{"compound": "wurtzite AlN", "space_group": "No. 186", "system": "Ga_Al, electrically neutral", "method": "r2SCAN", "displacement of Ga from the lattice site [Å]": 0.01}
{"compound": "MgO", "space_group": "No. 225", "system": "Ga_Mg, defect charge of +1", "method": "r2SCAN", "displacement of Ga from the lattice site [Å]": 0.00}
{"compound": "zinc-blende InAs", "space_group": "No. 216", "system": "Ga_In, electrically neutral", "method": "r2SCAN", "displacement of Ga from the lattice site [Å]": 0.00}
{"compound": "wurtzite ZnO", "space_group": "P63mc", "system": "Ga on Zn's site, charge +1", "method": "r2SCAN", "displacement of Ga from the lattice site [Å]": 0.00}
{"compound": "cubic BN", "system": "Ga_B, electrically neutral", "method": "r2SCAN", "displacement of Ga from the lattice site [Å]": 0.00}
{"compound": "3C-SiC", "space_group": "F-43m", "system": "Ga on Si's site, charge -1", "method": "r2SCAN", "displacement of Ga from the lattice site [Å]": 0.00}
{"compound": "hexagonal InN", "system": "Ga_In, electrically neutral", "method": "r2SCAN", "displacement of Ga from the lattice site [Å]": 0.01}